First-principles data

Calculations on the clean Al(100) surface after uptake of 18.9 Cl atoms/nm² (periodic surface cell, 1.27 nm² in area) with r2SCAN+rVV10 (remark: a rebuilt layer, which a real surface needn't reach; from a provisional projection) yield a baseline mean ICOHP per surviving Al–Al back bond, prior to modification, surface Al that goes on to bond 1 added Cl of -1.89 eV and a final-state average ICOHP of the unbroken back bonds to Al of surface Al atoms having 1 added Cl neighbors of -2.16 eV.